Zr adatom on free-standing monolayer h-BN was studied in rev-vdW-DF2 (remark: not checked against measurements), where its binding energy of the free neutral atom to the sheet (positive if bound) equals 1.12 eV.
Within HSE06, atomic fluorine adsorbed on suspended monolayer 2H-MoS2 subjected to 4% equibiaxial tension (remark: depends on the cell's size; not checked against measurements) is found to have a binding energy of the free neutral atom to the sheet (positive if bound) of 1.18 eV.
an adatom of Cl on free-standing monolayer WS2 (2H) under 4% biaxial tension was studied in rev-vdW-DF2 (remark: not checked against measurements), where its binding energy of the free neutral atom to the sheet (positive if bound) equals 0.98 eV.
Co_i (within the layer) in free-standing single-layer InSe was studied in HSE06 (remark: not checked against measurements), where its binding energy of the free neutral atom to the sheet (positive if bound) equals 1.69 eV.
single S adatom on a freestanding 1T-PtSe2 monolayer was studied in HSE06 (remark: depends on the cell's size; not checked against measurements), where its binding energy of the free neutral atom to the sheet (positive if bound) equals 2.23 eV.
Within rev-vdW-DF2, Ni_ad on free-standing ML β-As (remark: not checked against measurements) is found to have a binding energy of the free neutral atom to the sheet (positive if bound) of 3.66 eV.